Calculated properties

Q: What does HSE06 ΔSCF on r²SCAN+rVV10 geometries give for a surface Si atom (bonded to 3 N, and to C of the adsorbate; 0.3 Å below the adsorbate-free surface's top heavy atom) beside the adsorbed product of the step SiMe3(NMe2) → SiMe3* + NMe2* on adsorbate-free β-Si<sub>3</sub>N<sub>4</sub>(0001) (coverage 0.67 per nm²) (remark: its lab check passed, but had no case like this; the surface is metastable, as it has a lower form; the product may have lower forms)?
A: The silicon 2p3/2 ionisation energy referred to the adsorbate-free surface's vacuum level after calibration against a single measured line is 107.37 eV and the ΔBE(Si 2p3/2) vs. the substrate peak is 0.56 eV.

Task: estimate the r²SCAN+rVV10 result for rutile TiO<sub>2</sub> with 2 Er_Ti and 1 V_O per 8-f.u. cell (lowest arrangement found, stress-free, space group Imm2, the ideal rutile cell's axes a ≤ b) (remark: this method missed its lab check; undoped rutile TiO2 comes out much too soft).
Answer: ω<sub>soft</sub> (E ∥ a) 222 cm⁻¹, b-axis soft-mode frequency 222 cm⁻¹, polar soft-mode frequency ω<sub>SM</sub> along c 122 cm⁻¹, ratio of the soft-mode dielectric strength to the ionic permittivity along a 0.18, soft-mode fraction of the ionic dielectric constant along b 0.18 and fraction of the c-axis ionic permittivity due to the soft mode 0.21

Q: What does ωB97M-V//ωB97X-D3(BJ) give for the gas-phase dissociation GaH2(NiPr2)⁺ → GaH2 + NiPr2⁺ (rearranged) (remark: not checked against measurements)?
A: The dissociation energy (T = 0 K) is 1.03 eV.

Q: What does RPBE//PBE0-D3(BJ) give for the gas-phase reaction cyclo[CH2CH2CH2CH2CHCH] → cyclo[CCHCH2CH2CH2CH] + H2 (remark: not checked against measurements)?
A: The ΔH<sub>rxn</sub> at 298 K is 258.0 kJ mol⁻¹.

Q: What does rev-vdW-DF2//r²SCAN+rVV10 give for the reaction [C2H3O2]* + Mo(NMe2)4 → NMe2* + [C2H3O2]Mo(NMe2)3 (Mo(NMe2)4 = tetrakis(dimethylamido)molybdenum) at a full inhibitor layer of acetic acid (bound by AcOH + OH* → C2H3O2* + H2O; 3.4 per nm²) on amorphous SiO<sub>2</sub> surface bearing 4.1 OH groups per nm² (1.45 nm² cell) (remark: not checked against measurements; an unconfirmed saddle; one patch of a glass that a learned potential made; the slab has a lower form)?
A: The apparent barrier (transition state vs. separated reactants) is 0.06 eV and the activation energy from the adsorbed state is 0.67 eV.

Task: estimate the harmonic transition-state theory on RPBE//rev-vdW-DF2 result for Al(Me-amd)(C<sub>2</sub>H<sub>5</sub>)<sub>2</sub>* → Al(C<sub>2</sub>H<sub>5</sub>)<sub>2</sub>* + Me-amd* on Al/Sc-terminated Al<sub>3</sub>Sc(111) (Me-amd: N,N'-dimethylacetamidinate).
Answer: base-10 logarithm of the per-site reverse rate constant in s⁻¹ at 300 °C and unit coverages 10.1 and log10 of the reactive sticking probability at 300 °C -13.5

Q: What does HSE06 give for wurtzite GaN with Sb on 33.3% of the cation sites (stress-free, one quasi-random Ga32Sb16N48 cell) (remark: the same calculation in r2SCAN+rVV10 missed its lab check)?
A: The electronic dielectric constant in the basal plane is 7.37 and the high-frequency dielectric constant parallel to the c axis is 8.40.

Task: estimate the harmonic transition-state theory on RPBE//rev-vdW-DF2 result for CCH<sub>2</sub>CH<sub>2</sub>CCCH<sub>2</sub>CHC(a) → CCH<sub>2</sub>CH<sub>2</sub>C(a) + CCH<sub>2</sub>CHC(a) on oxygen-precovered iridium (211) at 3.7 O nm⁻² (1.09 nm² cell) (remark: the layer rearranges into a higher form than its reference, and a lower one may exist).
Answer: decadic logarithm of the forward rate coefficient in s⁻¹ at 200 °C 2.2, decadic logarithm of the forward rate coefficient in s⁻¹ at 300 °C 4.1 and decadic logarithm of the forward rate coefficient in s⁻¹ at 400 °C 5.4

Task: estimate the optB88-vdW//rev-vdW-DF2 result for AlH(CH<sub>2</sub>CHCH<sub>2</sub>)(ads) → Al(CH<sub>2</sub>CHCH<sub>2</sub>)(ads) + H(ads) on CoAl(110) with mixed Al/Co termination (remark: the same calculation in rev-vdW-DF2 missed its lab check).
Answer: E<sub>TS</sub> − E<sub>IS</sub>, with the adsorbed reactant as initial state 0.05 eV

Q: What does LAK on r²SCAN geometries give for a Ga atom (neighbours O at 1.88, 1.89, 1.94 and 2.30 Å; H at 1.66 Å; nearest metal Zn at 2.96 Å; 1.66 Å from the defect) at an O vacancy holding one H (charge 0; as H on metal; the missing O was bonded to 2 Ga and 1 Zn; nearest metals Zn at 1.9 Å, Ga at 2.0 Å, Ga at 2.0 Å, Zn at 2.5 Å and Ga at 3.3 Å) in amorphous Ga-Zn oxide (Ga:Zn = 1:2) (remark: a learned potential made the glass; it may ionize in a larger cell; this form is never the stable one in HSE06)?
A: The N<sub>s</sub>↑ − N<sub>s</sub>↓ in the atom's PAW sphere is 0.021 electrons, the atomic p spin population (PAW sphere) is 0.019 electrons and the n<sub>d</sub>↑ − n<sub>d</sub>↓ in the atom's PAW sphere is 0.001 electrons.

Task: estimate the r²SCAN on HSE06 geometries result for interstitial W in 4H-SiC [P63mc] (4H polytype, charge +1, spin 1/2, about C3v symmetry, nucleus: Si with 4 C at 1.88 to 1.89 Å, 3.67 Å from the atom with the most spin, mean of 3 alike) (remark: the isotropic part lacks core polarization).
Answer: Fermi-contact hyperfine coupling a for silicon-29 -15.1 MHz and ²⁹Si anisotropic HFCC A<sub>aniso</sub> (A∥ = A<sub>iso</sub> + 2A_aniso) -1.23 MHz

Q: What does RPBE on rescaled r²SCAN geometries give for a freestanding NW (wire axis ∥ [110], D = 0.94 nm) of NiAl (nickel monoaluminide) [Pm-3m, #221] (24 atoms per repeat, as Al12Ni12) (remark: not checked against measurements)?
A: The energy per atom relative to the bulk crystal at 0 K is 0.592 eV per atom and the (E − E<sub>bulk</sub>)/A at 0 K (A the nominal surface area) is 1.83 J m⁻².